First-principles data

At the r2SCAN with a full core hole level, an O atom (neighbours Ga at 1.98 Å (which has 4 O), In at 2.13 Å (5 O), Zn at 2.16 Å (5 O), In at 2.20 Å (5 O); 2.27 Å from the defect) at an O vacancy (charge +2; the missing O was bonded to 1 In, 2 Ga and 1 Zn; nearest metals Ga at 2.3 Å, In at 2.4 Å, Ga at 2.5 Å, Ga at 2.8 Å and Zn at 2.9 Å) in a-InGaZnO<sub>4</sub> (spectrum broadened by 1 eV, photon energies calibrated using the experimental ZnO peak) (remark: such values missed their lab check; a learned potential made the glass) shows a leading-edge position of the O K-edge XAS at σ<sub>abs</sub> = 0.25 Mb of 531.71 eV, an intensity-weighted mean energy of the O K-edge absorption (528–548 eV) of 538.81 eV, an energy of the 1st of 3 peaks in the oxygen K-edge X-ray absorption spectrum of 533.2 eV, an absorption peak position E<sub>peak</sub> at the O K edge (peak 2 of 3) of 539.0 eV and an energy of the 3rd of 3 peaks in the O K-edge XAS spectrum of 545.4 eV.